substitutional P at the Si site near the interface between SiO<sub>2</sub> and the polar faces of 4H-SiC, 2.3 Å into the amorphous SiO2 from interface 2, the C face, (000-1), of 4H-SiC against SiO2, at a site bonded to 1 C + 3 O; TASK (remark: one site in one model; shallow levels aren't counted; its depth differs with its charge); favoured charge state with the Fermi energy at the 4H-SiC VBM 1 e; defect charge state with the Fermi level at the conduction band edge of 4H-SiC -1 e
H at an interstitial site near the interface between (0001)-oriented 4H-SiC and its Al<sub>2</sub>O<sub>3</sub> overlayer, Al<sub>2</sub>O<sub>3</sub>/4H-SiC(000-1) C-face interface 2, 0.2 Å into the amorphous Al<sub>2</sub>O<sub>3</sub>, neighbours 1 C at q = +1 and 1 C at q = -1; HISS (remark: one site in one model; shallow levels aren't counted; includes a wider rearrangement of the stack); favoured charge state with the Fermi energy at the 4H-SiC VBM 1 e; defect charge state with the Fermi level at the conduction band edge of 4H-SiC -1 e